Calculated properties

crystal, symmetry, system, method, remark, result
MoCl3* → MoCl2* + Cl* on the Mo/N-terminated β-Mo2N(001) surface, -, -, harmonic transition-state theory on rev-vdW-DF2, this method missed its lab check on barriers, "lg(k_fwd/s⁻¹) at 200 °C 12.3; lg(k_fwd/s⁻¹) at 300 °C 12.3; lg(k_fwd/s⁻¹) at 400 °C 12.3; lg(k_rev/s⁻¹) at 300 °C, site-normalised, unit coverages 9.1"
the reaction Ru(C2H5)Cp(CO)2* + O* → Ru(C2H4)Cp(CO)2* + OH* on Ru(0001) precovered with 7.5 O per nm², -, 1.59 nm² cell, harmonic transition-state theory on optB88-vdW//rev-vdW-DF2, "the same calculation in rev-vdW-DF2 missed its lab check on clean surfaces' barriers; an adsorbed state may be short-lived; may be too fast, as any rise to the separated fragments isn't counted", "common logarithm of the rate constant of the forward reaction in s⁻¹ per site, at 200 °C and unit coverages -2.4; common logarithm of the rate constant of the forward reaction in s⁻¹ per site, at 300 °C and unit coverages 0.4; common logarithm of the rate constant of the forward reaction in s⁻¹ per site, at 400 °C and unit coverages 2.3"
one Sc atom on free-standing pristine monolayer 1T-PtSe2, -, "where it lands, in a periodic sheet of 48 atoms", r²SCAN+rVV10, -, highest occupied level relative to vacuum on the atom side -4.99 eV; lowest unoccupied level relative to vacuum on the atom side -4.55 eV
Ag, No. 225, "F hopping between interstitial positions, at the highest saddle for diffusion in three dimensions, F next to 4 Ag", r²SCAN, -, closest F-Ag contact 2.17 angstrom; F offset from the nearest ideal Ag position 1.68 angstrom; F jump distance 1.77 angstrom